Simulation summary

h-BN in P63/mmc, No. 194, pair made of a carbon dopant on a boron site and a hydrogen interstitial (C_B–H_i), at the measured lattice, charge +1, spin 1/2, about C3v symmetry, nucleus: B with 3 N at 1.44 to 1.46 Å, 4.59 Å from the atom with the most spin, mean of 3 alike
functional: HSE06
remark: this charge is never the stable one; in a test radical the isotropic part was over 25% off the all-electron value
isotropic ¹¹B hyperfine coupling a: -1.50 MHz
axial ¹¹B hyperfine coupling b (A∥ = a + 2b): 0.36 MHz